DFT results

Calculations on amorphous 51.5La$_{2}$O$_{3}$–36.4HfO$_{2}$–12.1SiO$_{2}$ (mol%) with r2SCAN with HSE06's shift (remark: a learned potential made the glass) yield a theoretical Tauc gap of 5.276 eV and a refractive index at 633 nm of 2.017. With r2SCAN with HSE06's shift, we obtain for amorphous Ge$_{22}$Si$_{14}$Se$_{52}$Te$_{12}$ (remark: a learned potential made the glass; this method failed a lab check: Tauc gap, between like materials) a theoretical Tauc gap of 1.345 eV. With r2SCAN with HSE06's shift, we obtain for amorphous Sn66Al28In6 oxide (remark: a learned potential made the glass) a theoretical Tauc gap of 2.737 eV and a refractive index at 633 nm of 1.961. Calculations on amorphous Ga28Sb12Se60 with r2SCAN with HSE06's shift (remark: a learned potential made the glass; this method failed a lab check: Tauc gap, between like materials) yield a theoretical Tauc gap of 1.699 eV. With r2SCAN with HSE06's shift, we obtain for amorphous Si$_{25}$Sb$_{7}$Te$_{68}$ (remark: a learned potential made the glass; this method failed a lab check: Tauc gap, between like materials) a theoretical Tauc gap of 1.008 eV. Calculations on amorphous Al37B33Si30 oxide with r2SCAN with HSE06's shift (remark: a learned potential made the glass) yield a theoretical Tauc gap of 6.907 eV and a refractive index at 633 nm of 1.511. With r2SCAN with HSE06's shift, we obtain for amorphous 64SiO$_{2}$–23ZnO–13ZrO$_{2}$ (mol%) (remark: a learned potential made the glass) a theoretical Tauc gap of 5.629 eV and a refractive index at 633 nm of 1.642. With r2SCAN with HSE06's shift, we obtain for amorphous 79.5ZrO$_{2}$–20.5Ta$_{2}$O$_{5}$ (mol%) (remark: a learned potential made the glass) a theoretical Tauc gap of 4.805 eV and a refractive index at 633 nm of 2.190. Calculations on amorphous 95.8SiO$_{2}$–4.2Y$_{2}$O$_{3}$ (mol%) with r2SCAN with HSE06's shift (remark: a learned potential made the glass) yield a theoretical Tauc gap of 6.979 eV and a refractive index at 633 nm of 1.511. Calculations on amorphous Si$_{0.84}$Zr$_{0.16}$O$_{1.797}$N$_{0.135}$ with r2SCAN with HSE06's shift (remark: a learned potential made the glass) yield a theoretical Tauc gap of 4.855 eV and a refractive index at 633 nm of 1.582. With r2SCAN with HSE06's shift, we obtain for amorphous Ge$_{26}$As$_{19}$Sb$_{14}$Se$_{41}$ (remark: a learned potential made the glass; this method failed a lab check: Tauc gap, between like materials) a theoretical Tauc gap of 0.839 eV. With r2SCAN with HSE06's shift, we obtain for amorphous 78SiO$_{2}$–17.1Al$_{2}$O$_{3}$–4.9P$_{2}$O$_{5}$ (mol%) (remark: a learned potential made the glass) a theoretical Tauc gap of 6.770 eV and a refractive index at 633 nm of 1.519. Calculations on amorphous La54Hf46 oxide with r2SCAN with HSE06's shift (remark: a learned potential made the glass) yield a theoretical Tauc gap of 5.377 eV and a refractive index at 633 nm of 2.036. With r2SCAN with HSE06's shift, we obtain for amorphous 58GeO$_{2}$–42SiO$_{2}$ (mol%) (remark: a learned potential made the glass) a theoretical Tauc gap of 5.243 eV and a refractive index at 633 nm of 1.566. Calculations on amorphous Si$_{0.82}$Mg$_{0.18}$O$_{0.465}$N$_{0.903}$ with r2SCAN with HSE06's shift (remark: a learned potential made the glass) yield a theoretical Tauc gap of 4.911 eV and a refractive index at 633 nm of 1.879. With r2SCAN with HSE06's shift, we obtain for amorphous Ge45Si18Se37 (remark: a learned potential made the glass; this method failed a lab check: Tauc gap, between like materials) a theoretical Tauc gap of 0.906 eV. With r2SCAN with HSE06's shift, we obtain for amorphous Ge14Sb5Te81 (remark: a learned potential made the glass; this method failed a lab check: Tauc gap, between like materials) a theoretical Tauc gap of 0.638 eV. With r2SCAN with HSE06's shift, we obtain for amorphous 45.5Al$_{2}$O$_{3}$–27.3HfO$_{2}$–21.2TiO$_{2}$–6.1La$_{2}$O$_{3}$ (mol%) (remark: a learned potential made the glass) a theoretical Tauc gap of 4.386 eV and a refractive index at 633 nm of 1.902. With r2SCAN with HSE06's shift, we obtain for amorphous Sb42Se35Te23 (remark: a learned potential made the glass; this method failed a lab check: Tauc gap, between like materials) a theoretical Tauc gap of 0.909 eV. Calculations on amorphous 66.3HfO$_{2}$–16.3Al$_{2}$O$_{3}$–17.4BaO (mol%) with r2SCAN with HSE06's shift (remark: a learned potential made the glass) yield a theoretical Tauc gap of 5.655 eV and a refractive index at 633 nm of 1.931. Calculations on amorphous Sb$_{50}$Ge$_{17}$Se$_{33}$ with r2SCAN with HSE06's shift (remark: a learned potential made the glass; this method failed a lab check: Tauc gap, between like materials) yield a theoretical Tauc gap of 0.446 eV. Calculations on amorphous Zr90Al10 oxide with r2SCAN with HSE06's shift (remark: a learned potential made the glass) yield a theoretical Tauc gap of 5.107 eV and a refractive index at 633 nm of 2.140. Calculations on amorphous 72.4HfO$_{2}$–19.5TiO$_{2}$–8.1Al$_{2}$O$_{3}$ (mol%) with r2SCAN with HSE06's shift (remark: a learned potential made the glass) yield a theoretical Tauc gap of 4.328 eV and a refractive index at 633 nm of 2.117. Calculations on amorphous Sb$_{31}$Ge$_{22}$Se$_{47}$ with r2SCAN with HSE06's shift (remark: a learned potential made the glass; this method failed a lab check: Tauc gap, between like materials) yield a theoretical Tauc gap of 0.828 eV. With r2SCAN with HSE06's shift, we obtain for amorphous 36.1Bi$_{2}$O$_{3}$–40.8TiO$_{2}$–23.1SiO$_{2}$ (mol%) (remark: a learned potential made the glass) a theoretical Tauc gap of 3.762 eV and a refractive index at 633 nm of 2.252. With r2SCAN with HSE06's shift, we obtain for amorphous As$_{36}$Ge$_{5}$Se$_{59}$ (remark: a learned potential made the glass; this method failed a lab check: Tauc gap, between like materials) a theoretical Tauc gap of 1.674 eV. With r2SCAN with HSE06's shift, we obtain for amorphous 92.5SiO$_{2}$–7.5Y$_{2}$O$_{3}$ (mol%) (remark: a learned potential made the glass) a theoretical Tauc gap of 6.652 eV and a refractive index at 633 nm of 1.543. With r2SCAN with HSE06's shift, we obtain for amorphous 16ZnO–84TeO$_{2}$ (mol%) (remark: a learned potential made the glass) a theoretical Tauc gap of 3.739 eV and a refractive index at 633 nm of 2.152. Calculations on amorphous Ge$_{49}$In$_{20}$Se$_{31}$ with r2SCAN with HSE06's shift (remark: a learned potential made the glass; this method failed a lab check: Tauc gap, between like materials) yield a theoretical Tauc gap of 0.439 eV. With r2SCAN with HSE06's shift, we obtain for amorphous La44Ta25Si21Hf10 oxide (remark: a learned potential made the glass) a theoretical Tauc gap of 5.329 eV and a refractive index at 633 nm of 1.961. Calculations on amorphous As$_{10}$Se$_{60}$S$_{30}$ with r2SCAN with HSE06's shift (remark: a learned potential made the glass; this method failed a lab check: Tauc gap, between like materials) yield a theoretical Tauc gap of 1.570 eV. With r2SCAN with HSE06's shift, we obtain for amorphous Ge30Si29As10Te31 (remark: a learned potential made the glass; this method failed a lab check: Tauc gap, between like materials) a theoretical Tauc gap of 0.617 eV.